The initial uptake of tetrakis(ethylmethylamido)hafnium with no inhibitor on a-WO3 (4.1 OH/nm², model of W native oxide) vs. a-SiO2 (4.1 OH/nm²) (precursor partial pressure 10 Pa) was studied in transition-state theory on rev-vdW-DF2//r²SCAN+rVV10 (no better than guessing on published processes) (remark: this method missed its lab check on sticking probabilities; first steps on ideal surfaces, not a film's selectivity; one patch of a glass that a learned potential made; the slab has a lower form; this approach missed its lab check on selectivity; uptake on SiO2 may be too high; uptake on oxidised W may be too high), where its log10 of the uptake rate on oxidised W over that on SiO2 (150 °C) equals 0.0, its log10 of the uptake rate on oxidised W over that on SiO2 (250 °C) equals 0.0 and its log10 of the uptake rate on oxidised W over that on SiO2 (350 °C) equals 0.0.